DFT results

magnesium nickel iridium oxide (MgNi<sub>2</sub>IrO<sub>6</sub>) (R3, no. 146) / GGA-PBEsol / density of states within about 0.4 eV of the Fermi energy 0.561 states/eV per atom / spin polarization ratio near the Fermi energy 21.26 % / highest spin moment of any atom 0.673 μ_B
Ta3Sn (Pm-3n), Be substituting for Sn, 25% Be / WC (remark: doubtful: the average over energy may be far from the value at the Fermi level itself, and can even change the other way) / density of states within about 0.4 eV of the Fermi energy 1.032 states/eV per atom
Mg-Y-Sn compound MgYSn<sub>2</sub> (I-42m, no. 121), neutral tin vacancy (VSn) (10-fold site), 32-atom cell / TM / density of states within about 0.4 eV of the Fermi energy 0.377 states/eV per atom
Sc<sub>3</sub>SnCN (P-3m1, no. 164), neutral scandium vacancy (VSc) (next to 6 N), 36-atom cell / HSE06 hybrid DFT (remark: doubtful) / density of states within about 0.4 eV of the Fermi energy 0.249 states/eV per atom
yttrium zirconium indium carbide (Y<sub>2</sub>ZrInC) (P4/mmm, no. 123), cadmium substitutional on indium (CdIn), 1 in 6 / MVS / density of states within about 0.4 eV of the Fermi energy 0.399 states/eV per atom
InGaAlTe4 (I-4) / r²SCAN-L (remark: doubtful: it relaxed to a cell whose proportions differ from the given one's by over 8%) / density of states within about 0.4 eV of the Fermi energy 0.283 states/eV per atom / mixing enthalpy with respect to I-42m In<sub>2</sub>AlTe<sub>4</sub> and I-42m Ga<sub>2</sub>AlTe<sub>4</sub> -9.761 meV per atom
Hf-V-Fe compound Hf<sub>2</sub>V<sub>3</sub>Fe (R-3m, no. 166), neutral antisite hafnium on the iron sublattice (Hf<sub>Fe</sub>), 24-atom cell / SCAN / density of states within about 0.4 eV of the Fermi energy 1.047 states/eV per atom
Pt-Ni compound Pt<sub>2</sub>Ni<sub>3</sub> (R-3m, no. 166) / DFT-LDA / density of states within about 0.4 eV of the Fermi energy 1.562 states/eV per atom / spin polarization ratio near the Fermi energy -47.63 % / highest spin moment of any atom 0.696 μ_B
Nb2PdAl3 (P63/mmc), Hf substituting for Nb, 1 in 12 / MS0 / density of states within about 0.4 eV of the Fermi energy 0.453 states/eV per atom
Sr<sub>2</sub>Pd<sub>4</sub>Ge<sub>3</sub>Si (P-4m2, no. 115), platinum substitutional on palladium (PtPd) (site 3 of 3), 1 in 16 / r2SCAN meta-GGA / density of states within about 0.4 eV of the Fermi energy 0.477 states/eV per atom
rubidium europium sulfide (RbEuS<sub>2</sub>) (R-3m, no. 166), antimony substitutional on sulfur (SbS), 1 in 14 / r2SCAN meta-GGA / density of states within about 0.4 eV of the Fermi energy 0.946 states/eV per atom / spin polarization ratio near the Fermi energy 99.87 % / total spin magnetic moment of the cell 47 μ_B / highest spin moment of any atom 6.649 μ_B
titanium cobalt nickel silicide (Ti<sub>2</sub>CoNi<sub>2</sub>Si<sub>10</sub>) (R-3m, no. 166), neutral silicon vacancy (VSi) (next to 1 Co, 3 Ni and 6 Si), 45-atom cell / r2SCAN meta-GGA / density of states within about 0.4 eV of the Fermi energy 0.317 states/eV per atom